Calculated properties

layered hexagonal (held flat) AlN with Mg on 12.5% of the cation sites and Sn on 12.5% of the cation sites (stress-free, one quasi-random Al36Mg6Sn6N48 cell) was studied in r²SCAN (remark: not checked against measurements), where its energy relative to the wurtzite phase equals 223.9 meV per formula unit.

rock salt GaN with Li on 4.17% of the cation sites and Zr on 8.33% of the cation sites (stress-free, one quasi-random Ga42Zr4Li2N48 cell) was studied in r²SCAN (remark: the same calculation in r2SCAN+rVV10 missed its lab check), where its energy relative to the wurtzite phase equals 722.9 meV per formula unit.

Within r2SCAN+rVV10, cubic zinc-blende Zn₀.₆₇Mg₀.₃₃O with 16.7% of the cations substituted by Be (zero stress, one Zn₂₄Mg₁₆Be₈O₄₈ special quasirandom structure (SQS)) (remark: not checked against measurements) is found to have an energy relative to the wurtzite phase of 26.5 meV per formula unit.

Within DFT-LDA, rock salt Al0.67Sc0.33N with Be on 8.33% of the cation sites and O on 8.33% of the anion sites (stress-free, one quasi-random Al28Sc16Be4N44O4 cell) (remark: the same calculation in r2SCAN+rVV10 missed its lab check) is found to have an energy relative to the wurtzite phase of 19.1 meV per formula unit.

Within r2SCAN+rVV10, cadmium-doped ZnO, hexagonal BN-like polymorph with planarity enforced, 4.17% cation-site doping (zero stress, one Zn₄₆Cd₂O₄₈ special quasirandom structure (SQS)) (remark: not checked against measurements) is found to have an energy relative to the wurtzite phase of 106.9 meV per formula unit.

Within HSE06 on r2SCAN+rVV10 geometries, cubic rocksalt (B1) GaN doped with zirconium on 6.25% of the cation sites, charge-balanced by vacancies on 2.08% of the cation sites (zero stress, one Ga₄₄Zr₃N₄₈ special quasirandom structure (SQS)) (remark: the same calculation in r2SCAN+rVV10 missed its lab check) is found to have an energy relative to the wurtzite phase of 779.9 meV per formula unit.

Within HSE06 on r2SCAN+rVV10 geometries, cubic rocksalt (B1) AlN with magnesium and silicon substituting 8.33% and 8.33% of the cations, respectively (zero stress, one Al₄₀Mg₄Si₄N₄₈ special quasirandom structure (SQS)) (remark: the same calculation in r2SCAN+rVV10 missed its lab check) is found to have an energy relative to the wurtzite phase of 283.8 meV per formula unit.

cubic rocksalt (B1) GaN with magnesium and hafnium substituting 4.17% and 4.17% of the cations, respectively (zero stress, one Ga₄₄Mg₂Hf₂N₄₈ special quasirandom structure (SQS)) was studied in GGA-PBEsol (remark: the same calculation in r2SCAN+rVV10 missed its lab check), where its energy relative to the wurtzite phase equals 728.1 meV per formula unit.

Within GGA-PBEsol, cubic zinc-blende Al₀.₇₅Sc₀.₂₅N with 8.33% of the cations substituted by La (zero stress, one Al₃₂Sc₁₂La₄N₄₈ special quasirandom structure (SQS)) (remark: not checked against measurements) is found to have an energy relative to the wurtzite phase of 97.9 meV per formula unit.

cubic rocksalt (B1) AlN doped with zirconium on 18.8% of the cation sites, charge-balanced by vacancies on 6.25% of the cation sites (zero stress, one Al₃₆Zr₉N₄₈ special quasirandom structure (SQS)) was studied in DFT-LDA (remark: the same calculation in r2SCAN+rVV10 missed its lab check), where its energy relative to the wurtzite phase equals 78.6 meV per formula unit.

zincblende GaN containing substitutional Zn (8.33 at.%, cation basis) and O (8.33 at.%, anion basis) (zero stress, one Ga₄₄Zn₄N₄₄O₄ special quasirandom structure (SQS)) was studied in HSE06 on r2SCAN+rVV10 geometries (remark: not checked against measurements), where its energy relative to the wurtzite phase equals 13.1 meV per formula unit.

layered hexagonal (held flat) GaN with Zr on 18.8% of the cation sites and compensating vacancies on 6.25% of the cation sites (stress-free, one quasi-random Ga36Zr9N48 cell) was studied in DFT-LDA (remark: not checked against measurements), where its energy relative to the wurtzite phase equals 267.5 meV per formula unit.

zinc blende GaN with Sc on 66.7% of the cation sites (stress-free, one quasi-random Sc32Ga16N48 cell) was studied in r²SCAN (remark: not checked against measurements), where its energy relative to the wurtzite phase equals 167.0 meV per formula unit.

cubic zinc-blende AlN with 33.3% of the cations substituted by Cr (zero stress, one Al₃₂Cr₁₆N₄₈ special quasirandom structure (SQS)) was studied in DFT-LDA (remark: not checked against measurements; a structure has almost no gap, so the k-mesh may be too coarse; an electronic state is unsure), where its energy relative to the wurtzite phase equals -42.7 meV per formula unit.

indium-doped AlN, hexagonal BN-like polymorph with planarity enforced, 16.7% cation-site doping (zero stress, one Al₄₀In₈N₄₈ special quasirandom structure (SQS)) was studied in HSE06 on r2SCAN+rVV10 geometries (remark: not checked against measurements), where its energy relative to the wurtzite phase equals 312.6 meV per formula unit.

Within r²SCAN, rock salt Ga0.75Sc0.25N with Lu on 8.33% of the cation sites (stress-free, one quasi-random Ga32Sc12Lu4N48 cell) (remark: the same calculation in r2SCAN+rVV10 missed its lab check) is found to have an energy relative to the wurtzite phase of 436.8 meV per formula unit.

Within DFT-LDA, zb-AlN:Mg,Mo with Mg on 12.5% and Mo on 4.17% of cation sites (zero stress, one Al₄₀Mg₆Mo₂N₄₈ special quasirandom structure (SQS)) (remark: not checked against measurements) is found to have an energy relative to the wurtzite phase of 50.2 meV per formula unit.

layered hexagonal (held flat) GaN with Si on 6.25% of the cation sites and compensating vacancies on 2.08% of the cation sites (stress-free, one quasi-random Ga44Si3N48 cell) was studied in DFT-LDA (remark: not checked against measurements), where its energy relative to the wurtzite phase equals 452.5 meV per formula unit.

Within GGA-PBEsol, h-AlN (layers fixed flat) with 25% B on the cation sublattice in fully substituted c-axis columns (variable-cell relaxation to zero stress, Al₃₆B₁₂N₄₈ supercell) (remark: not checked against measurements) is found to have an energy relative to the wurtzite phase of 312.0 meV per formula unit.

rocksalt-structured Al₀.₈₃Sc₀.₁₇N with substitutional Gd at a cation fraction of 2.08% (zero stress, one Al₃₉Sc₈GdN₄₈ special quasirandom structure (SQS)) was studied in r2SCAN+rVV10 (remark: this method missed its lab check), where its energy relative to the wurtzite phase equals 238.0 meV per formula unit.

Al₀.₇₅Sc₀.₂₅N:Be,O (rock salt, Be cation fraction 4.17%, O anion fraction 4.17%) (zero stress, one Al₃₄Sc₁₂Be₂N₄₆O₂ special quasirandom structure (SQS)) was studied in r²SCAN (remark: the same calculation in r2SCAN+rVV10 missed its lab check), where its energy relative to the wurtzite phase equals 216.0 meV per formula unit.

cubic zinc-blende AlN with 33.3% of the cations substituted by Er (zero stress, one Al₃₂Er₁₆N₄₈ special quasirandom structure (SQS)) was studied in r²SCAN (remark: not checked against measurements), where its energy relative to the wurtzite phase equals 96.6 meV per formula unit.

lanthanum-doped AlN, hexagonal BN-like polymorph with planarity enforced, 16.7% cation-site doping (zero stress, one Al₄₀La₈N₄₈ special quasirandom structure (SQS)) was studied in DFT-LDA (remark: not checked against measurements), where its energy relative to the wurtzite phase equals 283.3 meV per formula unit.

cubic rocksalt (B1) GaN with zinc and zirconium substituting 12.5% and 12.5% of the cations, respectively (zero stress, one Ga₃₆Zn₆Zr₆N₄₈ special quasirandom structure (SQS)) was studied in HSE06 on r2SCAN+rVV10 geometries (remark: the same calculation in r2SCAN+rVV10 missed its lab check), where its energy relative to the wurtzite phase equals 649.2 meV per formula unit.